NaY(NH2)4 [Cc]
functional: HSE06 hybrid DFT
computed band gap: 4.41 eV